| Formula | Symmetry | Case | Functional | Remark | Result | lab value |
|---|---|---|---|---|---|---|
| Si<sub>2</sub>Ge<sub>3</sub>C | Imm2, No. 44 | +0.5% biaxial strain in the (001) plane | DFT-r2SCAN | - | electronic density of states near the Fermi level (within about 0.2 eV) 0.024 states/eV per atom; elastic strain energy 0.542 meV per atom; average in-plane stress (tensile positive) 0.968 GPa | - |
| ordered ZnSe<sub>0.5</sub>Te<sub>0.5</sub> | P-4m2, No. 115 | +1.5% uniaxial strain along [001] | DFT (LDA) | - | theoretical min. direct gap 0.911 eV | unstrained ZnSe0.5Te0.5 (alloy, F-43m): band gap = 2.3 eV |
| RhIn | P2<sub>1</sub>3, No. 198 | - | AM05 | doubtful: it includes the strain energy of another functional's geometry | heat of formation -0.31 eV per atom | - |
| BeGePAs | I2<sub>1</sub>2<sub>1</sub>2<sub>1</sub>, No. 24 | - | DFT-r2SCAN | - | theoretical min. direct gap 1.423 eV | - |
| Li<sub>3</sub>YP<sub>2</sub> | P-3m1, No. 164 | - | MS2 | - | theoretical bandgap energy 0.50 eV | - |
| BaSr<sub>2</sub>O<sub>3</sub> | Immm, No. 71 | - | AM05 | - | lowest ω<sub>opt</sub>(Γ) (< 0 if imaginary) 80.71 cm^-1 | - |
| Lu<sub>6</sub>Al<sub>2</sub>O | Fm-3m, No. 225 | - | DFT-HSE06 | - | average volume per atom 22.7 A^3/atom | - |
| ScSF | P4/nmm, No. 129 | - | GAM | without LO-TO splitting | maximum zone-center phonon frequency (no LO-TO splitting) 376 cm^-1 | - |